r2SCAN meta-GGA predicts that the (110) surface of BaSr3Ti4O12 (I4mm) (ending in half a plane of O over Sr2Ti2O2, from the bulk band edges) has an electron affinity of 4.12 eV.
r²SCAN with HSE06 band edges gives tungsten incorporated on the niobium sublattice (W_Nb) in orthorhombic Pd3Nb2Se8 (Pbam, No. 55) (Δμ at the growth limit of lowest defect ΔH_f) (remark: further charges may be stable) a formation energy with Fermi level at valence band top (charge +1) of -0.27 eV and a formation energy with Fermi level at valence band top (charge 0) of 0.70 eV.
r²SCAN with HSE06 band edges gives a vacant chlorine site (Va_Cl) in orthorhombic BiAgSCl2 (Cmcm, No. 63) (Δμ at the growth limit of lowest defect ΔH_f) (remark: further charges may be stable) a formation energy with Fermi level in mid gap of 0.26 eV.
HSE06 hybrid DFT predicts that a gallium–oxygen divacancy (Va_Ga–Va_O) in monoclinic indium gallium zinc oxide (P2/m, No. 10) (long-range-ordered alloy) (remark: the host may rearrange around v_Ga–v_O(+2); a lower state of v_Ga–v_O(+2) may be missing) has a net spin moment (charge +2) of 1 μB.
r2SCAN meta-GGA predicts that the (111) facet of rock-salt yttrium(III) phosphide (Fm-3m, No. 225) (outermost layer a half layer of P, subsurface Y) has an outer atoms move out from slab middle (P) of -0.20 Å.
r2SCAN meta-GGA gives a neutral vacant indium site (Va_In) in orthorhombic InCa3P3 (Pnma, No. 62) (In-rich limit) a formation energy of 3.26 eV.
r2SCAN meta-GGA predicts that the (100) facet of orthorhombic RhY3Si2 (Pnma, No. 62) (outermost layer Si, subsurface Y) has a work function of 3.38 eV.
r2SCAN meta-GGA gives the (001) facet of monoclinic CaP4 (P2_1/c, No. 14) (outermost layer a half layer of Ca, subsurface P) a surface energy of 0.88 J/m².
HSE06 hybrid DFT gives a random alloy of Zn0.5Cd0.5TiO3 (R-3) a gaps to the conduction edge at other points (near k = (0.09, 0.39, 0.33)) of 4.81 eV, a gaps to the conduction edge at other points (near k = (0.13, 0.11, 0.35)) of 4.92 eV, a gaps to the conduction edge at other points (Γ) of 5.04 eV and a gaps to the conduction edge at other points (near k = (0, 0, 0.52)) of 5.07 eV.
r²SCAN with HSE06 band edges gives a vacant oxygen site (Va_O) in orthorhombic BT2 (Pnma, No. 62) (4c site (0.27, 0.25, 0.72), most favorable growth conditions for this defect) (remark: further charges may be stable) a formation energy with Fermi level at valence band top (charge +2) of -5.85 eV, a formation energy with Fermi level at valence band top (charge +1) of -2.13 eV and a formation energy with Fermi level at valence band top (charge 0) of 2.40 eV.
r2SCAN meta-GGA predicts that hexagonal GaRhHf (P-62m, No. 189) has a volume of 16.5 Å³ per atom.
r²SCAN with HSE06 band edges gives yttrium incorporated on the calcium sublattice (Y_Ca) in tetragonal Cu2CaO4 (I4_1/a, No. 88) (Δμ from equilibrium with the host's decomposition products) (remark: further charges may be stable) a formation energy with Fermi level at valence band top (charge +1) of -1.97 eV.
HSE06 hybrid DFT predicts that the chlorine-nitrogen pair (Cl_O–N_O) in monoclinic zirconium(IV) oxide (P2_1/c, No. 14) (remark: the host may rearrange around Cl_O–N_O(+2)) has a net spin moment (charge +2) of 0 μB.
r2SCAN meta-GGA predicts that the (103) facet of tetragonal Nb2La3N6 (I4/mmm, No. 139) (outermost layer La, subsurface 2 N) has a work function of 2.72 eV.
r2SCAN meta-GGA predicts that the (10-11) facet of rhombohedral Ti3MnCu2S8 (R-3m, No. 166) (outermost layer Cu, subsurface 4 S) has a work function of 5.84 eV.
r²SCAN+rVV10 with HSE06 band edges predicts that a native chlorine interstitial (Cl_i) in orthorhombic AgCsCl2 (remark: further charges may be stable) has a transition level above valence band (0/-1) of 1.72 eV and a transition level below conduction band (0/-1) of 2.07 eV.
HSE06 hybrid DFT gives the (0001) facet of 2H-vanadium(IV) sulfide (outermost layer S, subsurface V, from the bulk band edges) an ionization potential of 6.45 eV.
r²SCAN with HSE06 band edges gives Li on Mg's site in beta-Mg2P2O7 (C2/m) (remark: further charges may be stable) a transition level above valence band (0/-1) of 1.83 eV and a transition level below conduction band (0/-1) of 5.66 eV.
HSE06 hybrid DFT predicts that the (001) surface of Rb2UO2Cl4·2H2O (P-1) (ending in OH over ClH, from the bulk band edges) has an electron affinity of 4.22 eV.
HSE06 hybrid DFT predicts that O on P's site in CuP10 (P-1) (site 2i at 0.25 0.91 0.55) has a transition level above valence band (+1/-1) of 1.31 eV and a transition level below conduction band (+1/-1) of 0.36 eV.
r²SCAN with HSE06 band edges gives aluminum incorporated on the germanium sublattice (Al_Ge) in orthorhombic TiGeO4 (Cmmm, No. 65) (remark: further charges may be stable) a transition level above valence band (0/-1) of 0.31 eV and a transition level below conduction band (0/-1) of 2.58 eV.
HSE06 hybrid DFT predicts that the (001) facet of orthorhombic NiCu2O3 (Pmmn, No. 59) (outermost layer Ni, subsurface O and 2 Cu, from the bulk band edges) has an ionization potential of 4.85 eV.
HSE06 hybrid DFT gives a random alloy of BaSrIn2O5 (Ima2) a calculated band gap with spin-orbit coupling of 2.27 eV, a calculated least direct gap of 2.27 eV and a calculated gap bowing of -0.12 eV.
r²SCAN+rVV10 gives rhombohedral germanium monoarsenide (R3m, No. 160) an exfoliation energy of 17.5 meV/Å², an exfoliation energy of 54 meV/atom, a layer ionisation energy of 5.65 eV and a layer electron affinity of 4.08 eV.